Zr6MnSn2 (P-62m), neutral Mn antisite on the Sn site (MnSn), periodic cell with 27 atoms by DFT-r2SCAN (remark: doubtful: the cells may be in different spin or electronic states, so their differences needn't come from the stated change) → N(E) within ~0.4 eV of EF 0.955 states/eV per atom, near-EF spin polarization 1.59 %, net spin magnetisation per cell 7.556 μ_B
Rh5In7 (I4mm), neutral In vacancy defect (VIn) (site 2 of 3), periodic cell with 36 atoms by OFR2 → N(E) within ~0.4 eV of EF 0.609 states/eV per atom
Hf3AuN (R-3m), P substituting for N, 1 in 7 by r²SCAN+SOC → N(E) within ~0.4 eV of EF 0.534 states/eV per atom
Hf3TaC2N2 (Cmmm), neutral Hf vacancy (next to 2 C and 4 N), 32-atom cell by DFT-r2SCAN → N(E) within ~0.4 eV of EF 0.219 states/eV per atom
V2Pd9Al (P4/mmm), W on the vanadium site (W_V), substitution level 1/8 by DFT-PBEsol → N(E) within ~0.4 eV of EF 0.765 states/eV per atom, near-EF spin polarization 55.61 %, net spin magnetisation per cell 6.21 μ_B, highest spin moment of any atom 1.077 μ_B
ZrRhNiIn (F-43m), Cd on the In site (CdIn), substitution level 1/8 by vdW-DF3-opt2 → N(E) within ~0.4 eV of EF 0.783 states/eV per atom
La2ZrPd9 (P4/mmm) by DFT-r2SCAN → N(E) within ~0.4 eV of EF 0.209 states/eV per atom
SnBi2As (C2/m) by DFT-PBEsol → N(E) within ~0.4 eV of EF 0.536 states/eV per atom
La6Sn2Te3S (P-1) by BEEF-vdW → N(E) within ~0.4 eV of EF 0.535 states/eV per atom
Hf2Ge (I4/mcm), Al on the Ge site (AlGe), substitution level 1/8 by AM05 → N(E) within ~0.4 eV of EF 0.524 states/eV per atom
Ta2MoN3 (P-6m2), C on the N site (CN) (next to 6 Ta), substitution level 1/12 by vdW-DF-C09 → N(E) within ~0.4 eV of EF 0.285 states/eV per atom
CrTi2MoN4 (P3m1), Fe on the Cr site (FeCr), substitution level 1/4 by DFT-PBEsol → N(E) within ~0.4 eV of EF 0.556 states/eV per atom, near-EF spin polarization 4.07 %, net spin magnetisation per cell 3.89 μ_B, highest spin moment of any atom 2.678 μ_B